- Zn4Ag2Ca3 [C2/m, #12]: DFT-r2SCAN stiffness matrix element C44 20.0 GPa, stiffness matrix element C55 15.4 GPa, stiffness matrix element C66 20.2 GPa, stiffness matrix element C15 -9.7 GPa, stiffness matrix element C25 -10.5 GPa, stiffness matrix element C35 -10.1 GPa
- BiCuS [P1]: DFT-r2SCAN stiffness matrix element C44 3.8 GPa, stiffness matrix element C55 15.1 GPa, stiffness matrix element C66 5.8 GPa, stiffness matrix element C14 4.7 GPa, stiffness matrix element C15 -1.6 GPa, stiffness matrix element C16 -3.4 GPa
- C10H10Cl2HgN6O2 [P-1, #2]: r2SCAN+rVV10 stiffness matrix element C11 24.5 GPa, stiffness matrix element C12 15.1 GPa, stiffness matrix element C13 6.2 GPa, stiffness matrix element C22 24.3 GPa, stiffness matrix element C23 14.3 GPa, stiffness matrix element C33 37.2 GPa
- Hf3S4 [Cmmm, #65]: DFT-r2SCAN stiffness matrix element C11 165 GPa, stiffness matrix element C12 40.6 GPa, stiffness matrix element C13 119 GPa, stiffness matrix element C22 296 GPa, stiffness matrix element C23 25.8 GPa, stiffness matrix element C33 185 GPa
- Ho2Si2O7 [P-1]: DFT-r2SCAN stiffness matrix element C11 260 GPa, stiffness matrix element C12 85.0 GPa, stiffness matrix element C13 115 GPa, stiffness matrix element C22 282 GPa, stiffness matrix element C23 68.3 GPa, stiffness matrix element C33 221 GPa
- HfScSb [P4/nmm, #129]: DFT-r2SCAN stiffness matrix element C11 120 GPa, stiffness matrix element C12 76.1 GPa, stiffness matrix element C13 71.0 GPa, stiffness matrix element C33 177 GPa, stiffness matrix element C44 39.4 GPa, stiffness matrix element C66 76.6 GPa
- Ga2Ir2Sr [Fddd, #70]: DFT-r2SCAN stiffness matrix element C11 107 GPa, stiffness matrix element C12 68.9 GPa, stiffness matrix element C13 77.6 GPa, stiffness matrix element C22 187 GPa, stiffness matrix element C23 92.5 GPa, stiffness matrix element C33 165 GPa
- Al2CaSr2P4 [C2/m, #12]: DFT-r2SCAN stiffness matrix element C11 100 GPa, stiffness matrix element C12 22.8 GPa, stiffness matrix element C13 21.2 GPa, stiffness matrix element C22 131 GPa, stiffness matrix element C23 26.2 GPa, stiffness matrix element C33 107 GPa